scalar-relativistic r2SCAN gives an isolated N⁰–Sr⁰ atom pair (lowest electronic state found, relative to the separate atoms) (remark: not checked against measurements) an interatomic potential at 0.45 Å of 780.3 eV, an interatomic potential at 0.5 Å of 580.3 eV, an interatomic potential at 0.6 Å of 339.7 eV, an interatomic potential at 0.7 Å of 203.8 eV, an interatomic potential at 0.8 Å of 120.9 eV and an interatomic potential at 0.9 Å of 71.09 eV.
r2SCAN gives a Zn atom (bonded to 4 O; 3.51 Å from the defect) at interstitial H (charge +1; as a hydroxyl; nearest metals Zn at 2.4 Å, Zn at 2.5 Å, In at 2.6 Å, In at 2.8 Å and Ga at 3.3 Å) in a-InGaZnO4 (cooling rate 3 K/ps) (remark: not checked against measurements; a learned potential made the glass; without the cell's charged background, about 0.2 eV higher per unit of positive charge; with the core hole its sign may differ) an initial-state contribution to the Zn 1s binding energy shift from the average over Zn atoms in the defect-free film of 0.15 eV and a Zn 1s binding energy shift in the initial-state approximation, relative to the same atom without the defect of -0.06 eV.
r2SCAN+rVV10 predicts that polar orthorhombic (Pca21) ZrO2 with Sr on 3.12% of the cation sites and compensating vacancies on 1.56% of the O sites (clamped to the polar phase's (111) plane at 0% biaxial strain, in its own lowest orientation, one quasi-random Zr31SrO63 cell) has a V per cation of 34.15 Å3 and a mean biaxial stress (tension positive) of 0.0 GPa.
r2SCAN+rVV10 gives monoclinic P21/c Hf0.5Zr0.5O2 with 6.25% cation-site La doping and 1.56% of O sites vacant for charge compensation (stress-free, one quasi-random Hf15Zr15La2O63 cell) (remark: not checked against measurements) a Hill-averaged bulk modulus of 159 GPa and a Hill shear modulus, G_H of 92 GPa.
PBEsol on HSE06 geometries gives the (H_i–V_As) defect complex in zinc-blende GaAs (charge -1, spin 1/2, about C1 symmetry, nucleus: Ga with 4 As at 2.45 to 2.46 Å, 4.14 Å from the atom with the most spin) (remark: this charge is never the stable one) a net unpaired spin inside the atomic Voronoi polyhedron of 0.027 electrons.
r2SCAN-D4//ωB97X-D3(BJ) predicts that gaseous Co(NH2)(chd) (name: amido(1,3-cyclohexadiene)cobalt) (remark: a ground state's spin is unsure) has a singlet–triplet electronic energy gap (E_S − E_T) of 0.03 eV.
RPBE on rescaled PBEsol geometries predicts that the step running along the [1-11] direction on the (110) facet of W (space group Im-3m) (unreconstructed, one layer high, from the vicinal (5 4 -1) surface with terraces 11.6 Å wide) (remark: such dipoles came out smaller than the few measured ones) has an electric dipole moment of one repeat length of step (positive for work function change ΔΦ < 0) of 0.167 D.
r2SCAN ΔSCF on r2SCAN+rVV10 geometries predicts that a B atom (bonded to 3 Cl, and to O of the surface) of intact adsorbed BCl3 on dehydrated amorphous SiO2 with strained, exposed Si sites and 1.4 free OH/nm² (coverage 0.69 per nm²) (remark: not checked against measurements; one small patch, and a learned potential made the glass; the surface is metastable, as it has a lower form; at best metastable, as a reacted form is lower) has a B 1s BE shift from B with 3 bonded Cl neighbors in BCl3 vapor of -1.08 eV, a B 1s initial-state shift vs. B bound to 3 Cl in BCl3(g) of -0.26 eV and a B 1s BE shift due to final-state effects, referenced to B with 3 bonded Cl neighbors in BCl3 vapor of -0.82 eV.
scalar-relativistic CCSD(T) gives an isolated Xe⁰–Au⁰ atom pair (lowest electronic state found, relative to the separate atoms) (remark: not checked against measurements; less sure, as one determinant describes the pair poorly) an interatomic potential at 0.8 Å of 906.8 eV and an interatomic potential at 0.9 Å of 570.8 eV.
RPBE//rev-vdW-DF2 gives the reaction SiHCl3* → SiCl3* + H* on Si-terminated tetragonal MoSi2(112) precovered with 16.9 F per nm² (1.24 nm² cell) (remark: the surface itself rearranges; the layer rearranges into a higher form than its reference, and a lower one may exist; may include a further rebuilding of the surface; further bonds break past the saddle) a reverse E_a relative to isolated adsorbed products of 2.40 eV, a transition-state energy referenced to the vapour-phase reactant of 4.36 eV and a change in apparent activation energy relative to the clean surface, both measured from the gas phase of 3.46 eV.
harmonic transition-state theory on RPBE//rev-vdW-DF2 predicts that the reaction MoO2I2* → MoOI2* + O* on Mo(111) (remark: it probably has a faster way to split) has a log10 of the reactive sticking coefficient at 300 °C of 0.0.
r2SCAN+rVV10 gives Zr(NEtMe)4 adsorbed on Si(100)-(2×1), with one OH and one H on each dimer, and every OH on the same side of the row (coverage 0.42 per nm², intact) (remark: not checked against measurements; at best metastable, as a reacted form is lower in r2SCAN+rVV10) an adsorption energy (negative if bound) of -1.10 eV.
one-shot HSE06 on r2SCAN+rVV10 orbitals and geometries predicts that an unsupported (011) nanosheet comprising 7 cationic layers of antipolar Pbca-Hf0.5Zr0.5O2 (indexed on a 10.0 × 5.2 × 5.1 Å cell, Hf and Zr in alternate planes, bare) (remark: not checked against measurements) has a surface energy γ (mean of both faces) of 1.7 J/m^2, a relative energy with the bulk monoclinic (P21/c) phase set to zero of 602.8 meV per cation and a parent-crystal ΔE vs. bulk monoclinic (P21/c) of 54.8 meV per cation.
ωB97M-V//r2SCAN+rVV10 predicts that the reaction O-[C5H13O2Si]* + Hf(NMe2)4 → O-Hf(NMe2)3* + [C5H13O2Si]NMe2* (Hf(NMe2)4 = tetrakis(dimethylamido)hafnium) at a full inhibitor layer of trimethoxy(propyl)silane (bound by Si(nPr)(OMe)3 + H* → SiC5H13O2* + CH4O; 2.5 per nm²), less one molecule per cell, on amorphous HfO2 film surface with an areal OH density of 6.7/nm² (1.19 nm² cell) (remark: not checked against measurements; one patch of a glass that a learned potential made; other bonds change too) has an energy change of reaction from isolated reactants to adsorbed products of -0.41 eV.
r2SCAN+rVV10 on rescaled rev-vdW-DF2 geometries gives H substituting for one Al atom at a depth of 4.7 Å in Al-terminated θ-CuAl2(001) (H sits at the side of the vacancy, whose formation is included) (remark: the same calculation in rev-vdW-DF2 missed its lab check on pure metals) a substitution energy (H taken from gaseous ½ H2, Al returned to solid Al) of 1.43 eV.
r2SCAN+rVV10 gives a Si₂Ge≡Si• centre near the interface of SiO2 on Si0.5Ge0.5(001) pseudomorphically strained to Si (0.8 Å into the Si0.5Ge0.5 from interface 2, total charge 0, reaction: Si• + H2 → Si-H + H) (remark: one path at one site in one model; the released atom ends up bonded, not free; the same calculation in HSE06 missed its lab check) an E_a,fwd of 1.03 eV.